| compound | case | functional | remark | energy relative to the polar Pca21 film [meV per formula unit] |
|---|---|---|---|---|
| polar o-phase of HfO2 (Pca2₁) | epitaxially strained to the (111) plane of the polar phase at 0% biaxial strain, in its own lowest-energy orientation | HSE06 on r2SCAN+rVV10 geometries | not checked against measurements | 0.0 |
| polar orthorhombic (Pca21) Hf0.5Zr0.5O2 with Sc on 6.25% of the cation sites and compensating vacancies on 1.56% of the O sites | clamped to the polar phase's (111) plane at -2% biaxial strain, in its own lowest orientation, one quasi-random Hf15Zr15Sc2O63 cell | r²SCAN | not checked against measurements | -1.1 |
| non-polar orthorhombic (Pbcn) HfO2 with Mg on 3.12% of the cation sites and compensating vacancies on 1.56% of the O sites | clamped to the polar phase's (001) plane at 0% biaxial strain, in its own lowest orientation, one quasi-random Hf31MgO63 cell | r²SCAN | not checked against measurements | 50.7 |
| Pca2₁ Hf0.5Zr0.5O2 with 3.12% Ca on cation sites, compensated by vacancies on 1.56% of O sites | in-plane lattice fixed to the polar phase's (001) plane at +3% biaxial strain, most stable orientation of this phase, one Zr16Hf15CaO63 special quasirandom structure | GGA-PBEsol | not checked against measurements | -24.0 |